[ωB97M-V//r2SCAN+rVV10] GaF3(01-12) at its fivefold site, reaction Ga* + 3 F* + 2 HI(g) → Ga vacancy + GaFI2(g) + 2 HF(g) at a top Ga atom (originally bonded to 5 F), 2.01 nm² cell (remark: r2SCAN+rVV10 missed its lab check on which materials etch): overall energy of reaction per atom etched = 3.35 eV
[PBE0-D3(BJ)] gas-phase reaction SiF3(NEt2) → SiHF3 + EtN=CHMe (remark: not checked against measurements): reaction enthalpy at 298 K = 155.2 kJ/mol, reaction entropy at 298 K and 1 bar = 169 J/(mol K)